Computed values

trigonal zirconium(IV) selenide in #164, ε<sub>biaxial</sub> = +0.75%, strain plane (0001) by PBE+D3(BJ) => unit-cell edge length a 3.768 Å, c 6.017 Å; vs experimental value: unstrained ZrSe2 (CdI2 type, P-3m1): a = 3.774 Å
(100)-oriented orthorhombic NiPtSi<sub>2</sub> surface in #31, 7.0 Å thin film by PET-OMAD-S (machine-learned potential) => surface energy σ 1.8 J/m^2
3R-tungsten(IV) sulfide, 2D sheet, layer count 4 by PET-OMat-S+D3(BJ) (machine-learned potential) => energy of cleavage 0.5 J/m^2
FeNi, (101)-cut slab, approximately 10 Å thick, {111} in cubic notation, with aluminum replacing the outermost iron by PBE => magnetic moment per atom 1.0 μ_B/atom
hexagonal MoTaS<sub>2</sub>Se<sub>2</sub> in #187, Sb<sub>S</sub>, ε<sub>biaxial</sub> = -3%, strain plane (0001) in the ordered-cell basis, doping level 1/8 by rev-vdW-DF2 (remark: doubtful) => DOS within ~0.4 eV of E<sub>F</sub> 0.586 states/eV per atom
trigonal Al<sub>2</sub>SrSi<sub>2</sub> in #164 by PBE+D3(BJ) => DOS within ~0.2 eV of E<sub>F</sub> 0.136 states/eV per atom
(100)-oriented rutile titanium(IV) oxide surface in #136, 9.3 Å thin film by PBE => average nearest-neighbor distance 1.857 Å, height difference between the highest and lowest nuclei in the film 8.921 Å, minimum interatomic distance 1.839 Å
(11-20)-oriented L11 CuNi surface, 6.2 Å thin film by LDA => WF 4.9 eV
(010)-oriented orthorhombic ordered Zr<sub>0.5</sub>Ti<sub>0.5</sub>Si surface in #26, 5.2 Å thin film by PBE => WF 3.9 eV
(110)-oriented orthorhombic HfGeTe<sub>4</sub> surface in #36, 11.5 Å thin film by HSE06@PBE => ionization potential 5.1 eV
orthorhombic Al<sub>2</sub>Co<sub>3</sub>Ta in #51 by MACE-MPA-0 (machine-learned potential) => isotropic shear modulus μ (Hill approximation) 71.49 GPa, VRH Young's modulus 192.2 GPa, max. Γ phonon freq. (computed cell) 345.9 cm-1
β-antimony dioxide in #15, Ge<sub>Sb</sub> (4-fold site), on 1 of 12 sublattice sites by PBE => total magnetic moment per cell 1 μB, maximum site-projected spin moment 0.648 μB
(100)-oriented tetragonal InSc<sub>2</sub>YN<sub>4</sub> surface in #119, 9.3 Å thin film by RPBE (remark: doubtful: it includes the strain energy of another functional's geometry) => surface energy σ 0.8 J/m^2
(010)-oriented monoclinic ordered Sn<sub>0.5</sub>Ge<sub>0.5</sub>Te surface in #8, 8.6 Å thin film by HSE06 => conduction band minimum below the vacuum level 3.9 eV
orthorhombic Nb<sub>2</sub>Ta in #69 by LDA (VWN) => DOS within ~0.2 eV of E<sub>F</sub> 1.476 states/eV per atom, ⟨v<sub>F</sub>⟩ 4.652 10⁵ m/s
ScTaO4 in Cmmm, (100) surface, 10.0 Å film by r2SCAN => surface energy σ 2.4 J/m^2